First-principles data

Within EAM (force field), B11 TiCu (-2% [001] uniaxial strain) is found to have an elastic strain energy of 0.817 meV atom⁻¹ and a uniaxial normal stress (compression negative) of -0.920 GPa.